Calculated properties

formula & symmetry & case & method & remark & surface energy σ [J/m^2] \\
\hline
orthorhombic PdScSi(001) slab & Pnma & 3.7 Å thin film & r2SCAN & - & 1.7 \\
tetragonal Al4CrRu5(110) slab & P4/mmm & 4.2 Å thin film & PBEsol & - & 2.7 \\
InAl2NAs2 & P3m1 & (11-20) surface, 7.7 Å film & r2SCAN & - & 0.7 \\
tetragonal Fe4Pt5(110) slab & I4/mmm & 17.0 Å thin film & MEAM (force field) & - & 2.5 \\
tetragonal CoNi2(001) slab & I4_1/amd & 15.5 Å thin film & BEEF-vdW & doubtful: it includes the strain energy of another functional's geometry & 2.4 \\
U2W & I4/mmm & (100) surface, 5.1 Å film & PBEsol & - & 2.6 \\
tetragonal Ga2MgTi2(100) slab & P4/mbm & 6.9 Å thin film & PBEsol & - & 1.9 \\
Sc2V3O8 & C2/m & (100) surface, 5.0 Å film & r2SCAN+rVV10 & doubtful: it includes the strain energy of another functional's geometry & 1.9 \\
Mg4ScSe5 & I4/mmm & (100) surface, 5.8 Å film & r2SCAN & - & 0.9 \\
tetragonal PSc5Se4(100) slab & I4/m & 17.0 Å thin film & PET-OMAD-S (machine-learned potential) & - & 1.0 \\
monoclinic Cl3I2In5(100) slab & C2/m & 12.7 Å thin film & r2SCAN & - & 0.0 \\
tetragonal RhSnSr(100) slab & P4/nmm & 13.4 Å thin film & WC & doubtful: it includes the strain energy of another functional's geometry & 0.8 \\
tetragonal MgNiTi(100) slab & P4/nmm & 4.5 Å thin film & PBEsol & - & 1.8 \\
rhombohedral Cu3Ir2(10-11) slab & R-3m & 6.9 Å thin film & PBEsol & - & 2.5 \\
Ba5AgZn4 & P4/mmm & (101) surface, 11.8 Å film & HSEsol & doubtful: it includes the strain energy of another functional's geometry & 0.6 \\
CaCu3 & R-3m & (11-20) surface, 6.2 Å film & PET-MAD-S 1.6 (machine-learned potential) & - & 1.2 \\
rhombohedral CrMgO3(10-11) slab & R-3 & 8.2 Å thin film & PBEsol & - & 1.4 \\
tetragonal BaCuGe3(100) slab & I4mm & 6.8 Å thin film & PET-OMat-S (machine-learned potential) & - & 0.6 \\
Mo2CoNi2Si4 & P-3m1 & (10-10) surface, 9.8 Å film & SG4 & doubtful: it includes the strain energy of another functional's geometry & 1.7 \\
orthorhombic Ag3CuIn(100) slab & Pnma & 10.5 Å thin film & r2SCAN & - & 1.1 \\
tetragonal ClNdTe(001) slab & P4/nmm & 8.0 Å thin film & HSE06 & doubtful: it includes the strain energy of another functional's geometry & 0.4 \\
monoclinic In2MnSe6Zr2(110) slab & C2/m & 10.9 Å thin film & PBEsol & - & 0.5 \\
tetragonal Al3AsSb2(100) slab & I-4m2 & 10.6 Å thin film & PBEsol & - & 0.7 \\
rhombohedral S2SeTe2Zn5(11-20) slab & R3m & 6.0 Å thin film & N12 & doubtful: it includes the strain energy of another functional's geometry & 0.2 \\
tetragonal Ca4PbTe5(100) slab & I4/mmm & 9.0 Å thin film & r2SCAN+rVV10 & - & 0.7 \\
monoclinic Sc6Se5(110) slab & C2/m & 10.8 Å thin film & PBEsol & - & 1.0 \\
tetragonal In2Pd3Zn(101) slab & P4/mmm & 12.0 Å thin film & LDA & doubtful: it includes the strain energy of another functional's geometry & 1.6 \\
HfO2 & P42/nmc & (101) surface, 5.8 Å film & r2SCAN & - & 1.3 \\
Cu4Al & P21/m & (010) surface, 8.3 Å film & LDA & doubtful: it includes the strain energy of another functional's geometry & 1.8 \\
tetragonal Fe2MnNi3(100) slab & P4/nmm & 3.5 Å thin film & LDA & doubtful: it includes the strain energy of another functional's geometry & 3.1 \\
cubic NiSb2(001) slab & Pa-3 & 9.3 Å thin film & r2SCAN+rVV10 & - & 0.8 \\
TiNi4 & I4/m & (110) surface, 4.0 Å film & WC & doubtful: it includes the strain energy of another functional's geometry & 3.1 \\